DFT results

crystal  space group  theory  harmonic mean of the directional hole effective masses [m_0]
BeCd6Se7  R3  optPBE-vdW  0.194